Computed values

When substitutional zirconium on the holmium site in huntite-type holmium aluminum borate is calculated with r2SCAN with HSE06 band edges (remark: 4f levels left out), the (0/+) level relative to the valence band maximum is 4.72 eV, the (0/+) level's depth below the conduction band minimum is 2.80 eV, the (-/0) level relative to the valence band maximum is 6.25 eV, the (-/0) level's depth below the conduction band minimum is 1.28 eV, the (2-/-) level relative to the valence band maximum is 6.77 eV and the (2-/-) level's depth below the conduction band minimum is 0.76 eV. We ran r2SCAN with HSE06 band edges on substitutional nitrogen on the sulfur site in Cu2GaAlSe2S2 (space group C2) (remark: further charges may be stable) and found that its (-/0) level relative to the valence band maximum is 0.46 eV and its (-/0) level's depth below the conduction band minimum is 1.71 eV. When Zr on La's site in CaLaAgTe3 (space group P21/m) is calculated with r2SCAN+rVV10 with HSE06 band edges, the (0/+) level relative to the valence band maximum is 1.02 eV and the (0/+) level's depth below the conduction band minimum is 0.23 eV. We ran HSE06 on the hafnium vacancy paired with the oxygen vacancy in monoclinic hafnium oxide (space group P21/c) (remark: the host may rearrange around v_Hf–v_O(+2); a lower state of v_Hf–v_O(+2) may be missing; the host may rearrange around v_Hf–v_O(+1)) and found that its (+/2+) level relative to the valence band maximum is 0.63 eV and its (+/2+) level's depth below the conduction band minimum is 5.06 eV. We ran r2SCAN with HSE06 band edges on Ga vacancy in NaGaO2 (space group Pna21) (remark: further charges may be stable) and found that its (2-/0) level relative to the valence band maximum is 3.09 eV, its (2-/0) level's depth below the conduction band minimum is 1.57 eV, its (3-/2-) level relative to the valence band maximum is 4.00 eV and its (3-/2-) level's depth below the conduction band minimum is 0.66 eV. We ran r2SCAN with HSE06 band edges on Si on B's site in Li3BN2 (space group P21/c) and found that its (-/+) level relative to the valence band maximum is 2.81 eV, its (-/+) level's depth below the conduction band minimum is 1.90 eV, its (2-/-) level relative to the valence band maximum is 4.65 eV and its (2-/-) level's depth below the conduction band minimum is 0.06 eV. We ran r2SCAN with HSE06 band edges on substitutional lithium on the magnesium site in MgZnSeS (space group R3m) (remark: further charges may be stable) and found that its (-/0) level relative to the valence band maximum is 0.57 eV and its (-/0) level's depth below the conduction band minimum is 2.45 eV. We ran HSE06 on S on F's site in orthorhombic YF3 (space group Pnma) (site 4c at 0.48 0.25 0.91) (remark: further charges may be stable) and found that its (+/3+) level relative to the valence band maximum is 2.88 eV, its (+/3+) level's depth below the conduction band minimum is 7.37 eV, its (0/+) level relative to the valence band maximum is 3.61 eV, its (0/+) level's depth below the conduction band minimum is 6.64 eV, its (-/0) level relative to the valence band maximum is 5.23 eV and its (-/0) level's depth below the conduction band minimum is 5.01 eV.